First-principles data

a-HfO₂ with an areal fluorine density of 6.7×10¹⁴ cm⁻², etch step *HfF5 + *O + HF(g) + HF(g) → *HfF5-F + *O-H + HF(g) (HF splitting its H-F bond over HfF5 and O, with a second HF as the proton's relay), at a site where one Hf atom starts bonded to F at 1.89, F at 2.06, F at 2.09, F at 2.15, F at 2.16, O at 1.96 Å, 1.19 nm² cell / RPBE//r2SCAN+rVV10 (remark: not checked against measurements; a better way to the gas may need less; one patch of a glass that a learned potential made; one site of one small amorphous model; the surface is metastable, as it has a lower form) / desorption energy of the gaseous product: 0.59 eV
self-trapped holes (a peroxide at charge +2) in amorphous In-Ga oxide (In:Ga = 2:1), on atoms within a few Å of an O site at the top of the valence band, originally bonded to In at 2.06 Å, In at 2.10 Å, In at 2.28 Å / r2SCAN (remark: a learned potential made the glass; not checked against measurements, and a related check on crystals missed; one site in one model) / transition level below conduction band (+2/0): 1.19 eV / transition level above valence band (+2/0): 0.18 eV
amorphous SiO₂ with 4.1 OH per 100 Å² of surface, reaction OH* + iPrOH → OiPr* + H2O (iPrOH = isopropanol), A = 1.45 nm², P = 10 Pa / transition-state theory on optB88-vdW//r2SCAN+rVV10 (remark: r2SCAN+rVV10 missed its lab check on sticking probabilities; one patch of a glass that a learned potential made; the slab has a lower form) / Arrhenius activation energy of the reaction from the adsorbed state (250 °C): 1.40 eV / log10 of the rate constant of the reaction from the adsorbed state in s⁻¹ (250 °C): -1.9 / log10 of the reverse rate constant in s⁻¹ (250 °C): 5.2 / log10 of the reaction probability per collision (250 °C): -8.4
wurtzite AlN alloyed with Sb at 33.3% of the cation sites, zero pressure, one Al₃₂Sb₁₆N₄₈ SQS, single-domain state / r2SCAN+rVV10 (remark: the gap is narrow, which makes responses unsure) / clamped-ion elastic constant C33: 366 GPa
dissociation of gaseous MoCl(OH)⁻ into MoCl and OH⁻ / ωB97M-V//ωB97X-D3(BJ) (remark: not checked against measurements) / dissociation energy at 0 K: 3.76 eV
amorphous form of InGaZnO₄, Zn atom (neighbours O at 1.97, 2.00 and 2.01 Å; H at 1.72 Å; nearest metal Zn at 2.77 Å; 1.72 Å from the defect) at interstitial H (charge -1; as H on metal; nearest metals Zn at 1.7 Å, Zn at 1.8 Å, Ga at 3.0 Å, Ga at 3.0 Å and Zn at 3.2 Å) / HSE06 on r2SCAN geometries (remark: such values missed their lab check; a learned potential made the glass; usually not the lowest form at this charge) / quadrupole coupling C_Q of ⁶⁷Zn: 32.0 MHz / field-gradient asymmetry η: 0.36
vanadium disilicide (P6₂22, #180), (101̄1) slab, outer planes as cut: Si2/Si/VSi/V at depths of 0.0/0.6/1.1/1.7 Å / rev-vdW-DF2 (remark: not checked against measurements) / surface energy (at mid-range chemical potentials): 2.26 J/m2 / surface energy (Si-poor limit): 2.34 J/m2 / surface energy (Si-rich limit): 2.19 J/m2
zinc blende gallium monoarsenide, silicon dopant on an arsenic site paired with a hydrogen interstitial, q = 0 / r2SCAN (remark: such values missed their lab check; one k-point can split like atoms by about 0.3 eV) / initial-state As 3d binding-energy shift from the perfect crystal (mean over 2 atoms 3.7 Å from the defect's centre): 0.12 eV / initial-state As 3d binding-energy shift from the perfect crystal (one atom 3.8 Å from the defect's centre): 0.13 eV / initial-state As 3d binding-energy shift from the perfect crystal (mean over 4 atoms 4.0 Å from the defect's centre): -0.03 eV / initial-state As 3d binding-energy shift from the perfect crystal (mean over 3 atoms 4.4 Å from the defect's centre): -0.08 eV
an O vacancy with added Cl near the interface of amorphous SiO2 on amorphous InGaZnO4, 2.2 Å into the amorphous InGaZnO4 from interface 1 / HISS (remark: one site in one model; a lower structure may be missing; not checked against measurements) / passivation reaction energy (negative if exothermic) exchanging atoms with Cl2 molecules (Fermi level at mid-gap of amorphous InGaZnO4): -1.25 eV / passivation reaction energy (negative if exothermic) from HCl, releasing 1/2 H2 (Fermi level at mid-gap of amorphous InGaZnO4): -0.23 eV
beta-Ga2O3 (C2/m), N on O's site next to a vacancy of Ga, charge -1, spin 1/2, on the Ga site with 4 O at a mean 1.84 Å and the O site with 3 Ga at a mean 1.87 Å, about C1 symmetry, nucleus: Ga with 6 O at 1.89 to 2.14 Å, 4.28 Å from the atom with the most spin / DD-PBE0 on HSE06 geometries (remark: this charge is never the stable one; the isotropic part lacks core polarization) / isotropic ⁶⁹Ga hyperfine coupling a: 7.19 MHz / axial ⁶⁹Ga hyperfine coupling b (A∥ = a + 2b): 1.03 MHz
gas-phase dissociative ionization e⁻ + ZnMe(NCO) → ZnMe⁺ + NCO + 2 e⁻ / B2GP-PLYP-D3(BJ)//ωB97X-D3(BJ) (remark: not checked against measurements) / thermochemical threshold energy at 0 K: 11.95 eV
amorphous Ga-Zn oxide (Ga:Zn = 2:1), O atom (bonded to 1 Ga and 2 Zn; 3.27 Å from the defect) at an O vacancy holding one H (charge +1; as H on metal; the missing O was bonded to 3 Ga; nearest metals Ga at 1.8 Å, Ga at 2.0 Å, Ga at 2.3 Å, Ga at 3.3 Å and Zn at 3.4 Å) / r2SCAN (remark: such values missed their lab check; a learned potential made the glass) / quadrupole coupling C_Q of ¹⁷O: -3.97 MHz / field-gradient asymmetry η: 0.77
gas-phase reaction InMe2(NH2) → InMe2 + NH2 / PBE0-D3(BJ) / In-N distance to the leaving ligand in the reactant: 2.024 Å / total Wiberg-Mayer bond order to the leaving ligand: 0.97 / relaxed force constant of the bond that breaks: 280 N/m / Bader charge on the leaving ligand in the reactant: -0.59 e / electronic dissociation energy to unrelaxed fragments: 333 kJ/mol
isolated neutral In–W atom pair, lowest-energy state found, zero impact parameter, as a function of c.m. collision energy / scalar-relativistic r2SCAN (remark: not checked against measurements) / distance of closest approach (at 300 eV): 0.979 Å / distance of closest approach (at 1000 eV): 0.738 Å / distance of closest approach (at 3000 eV): 0.543 Å
reaction Cu(acac)2* → Cu(CH3C(O)CHC(CH2)O)(acac)* + H* on Al-terminated θ-CuAl2(001) precovered with 5.5 C2H5 per nm², 1.83 nm² cell, acac: acetylacetonate / rev-vdW-DF2 (remark: the surface itself rearranges; the layer rearranges into a higher form than its reference, and a lower one may exist) / C-H distance in the transition state (breaking bond): 1.68 Å / magnitude of the transition state's imaginary frequency (rigid slab): 980 cm-1 / net Bader charge on the adsorbate in the transition state: -2.96 e / zero-point correction to the forward barrier: -0.17 eV
the reaction CH3CHCH* → CH2CHCH* + H* on Co/Si-terminated CoSi2(110) / r2SCAN+rVV10//rev-vdW-DF2 (remark: the same calculation in rev-vdW-DF2 missed its lab check) / activation barrier from the adsorbed reactant: 0.87 eV
TaN(001)/amorphous HfO₂/TaN(001), Ta atom (bonded to 1 O at 2.13 Å, 5 N at 2.22 to 2.30 Å and 1 Ta at 2.80 Å; in the electrode's outer plane) in a stack / LAK ΔSCF on r2SCAN geometries (remark: atoms' shifts narrowly missed their lab check; one small model of the interface) / difference of the Ta 4f binding energy from that of gaseous TaF5 (the solid's counted from the Fermi level, and the gas's from the vacuum level): -11.79 eV / core-level Ta 4f binding-energy shift (relative to the mean line inside the electrode): -0.13 eV
Cl_O in amorphous Ga-Zn oxide (Ga:Zn = 1:1), O site, first shell in the undefected cell: 2 Ga at 1.92, 1.96 Å + 2 Zn at 2.00, 2.21 Å / HISS (remark: a learned potential made the glass; not checked against measurements; one site in one model; the ion has left its site, so it's more like an interstitial near a neutral vacancy; includes a lasting rearrangement of the glass) / transition level below conduction band (+1/-1): 0.15 eV
tetragonal P42/nmc Hf₀.₅Zr₀.₅O₂ with Y substituting 6.25% of the cation sites and charge-compensating vacancies on 1.56% of the O sites, in-plane cell vectors of the polar phase's (001) plane scaled by +2% biaxial strain, own orientation of lowest energy, one special quasi-random Hf₁₅Zr₁₅Y₂O₆₃ cell / r2SCAN (remark: not checked against measurements; the tetragonal cell is distorted, and is tetragonal only on average) / mean optical permittivity: 4.56
SbBr⁺ formation from gas-phase SbHBr (e⁻ + SbHBr → SbBr⁺ + H + 2e⁻) / CCSD(T)//ωB97X-D3(BJ) (remark: not checked against measurements) / thermochemical threshold energy at 0 K: 10.70 eV
gaseous Si(OMe)3(Me-amd), Me-amd: N,N'-dimethylacetamidinato / PBE0-D3(BJ) / dipole moment: 2.62 D / HOMO energy: -6.26 eV / calculated HOMO-LUMO gap: 5.95 eV / zero-point energy: 687.1 kJ/mol / standard entropy at 298 K: 579 J/(mol K) / harmonic wavenumber of the strongest infrared band: 1732 cm-1
Σ5 (310)[001] symmetric tilt grain boundary in rock-salt TiN / r2SCAN (remark: not checked against measurements) / work of separation: 2.00 J/m²
gaseous Ni(CH3N(CH3)CH2CHN(CH3)CH3)Cl2 / ωB97M-V//ωB97X-D3(BJ) (remark: spin-contaminated) / ground-state spin multiplicity: 2
decomposition of adsorbed SiCl₂I₂ to adsorbed SiCl₂I and adsorbed I on silicon-terminated TiSi(210) (indexed with b < c < a) / harmonic transition-state theory on r2SCAN+rVV10//rev-vdW-DF2 (remark: the same calculation in rev-vdW-DF2 missed its lab check on barriers; the barrier may be too low, as DFT didn't follow the whole path; it probably has a faster way to split) / log10 of the backward rate constant in s⁻¹ (300 °C, per site at unit coverages): 4.6 / log10 of the reaction probability per collision from the gas (300 °C): 0.0